| Formula | Symmetry | Method | Result |
|---|---|---|---|
| Mg4In | I4/m, No. 87 | r2SCAN meta-GGA | elastic stiffness constant C11 70.2 GPa; elastic stiffness constant C12 29.1 GPa; elastic stiffness constant C13 28.5 GPa; elastic stiffness constant C33 74.6 GPa; elastic stiffness constant C44 23.1 GPa; elastic stiffness constant C66 19.0 GPa |
| silver hexathiohypodiphosphate | P212121, No. 19 | r2SCAN meta-GGA | electron effective mass along [100] 0.42 m0; electron m* (∥ b) 0.53 m0; electron effective mass along the c axis 3.5 m0 |
| NiGaCrO4 | Imma, No. 74 | r2SCAN+U shifted to the HSE06 gap | threshold energy for direct absorption of 1 per micrometer 4.61 eV; computed absorption edge offset above E_g 0.68 eV; threshold energy for direct absorption of 10 per micrometer 5.31 eV; α_direct at λ = 589 nm 0.00 per μm; ideal PCE at 0.5 μm absorber thickness (direct transitions only) 0.0 % |
| Rh2ZnGa | Pmma, No. 51 | r2SCAN meta-GGA | minimum rhodium–gallium bond distance d_min 2.52 Å; minimum rhodium–zinc bond distance d_min 2.59 Å |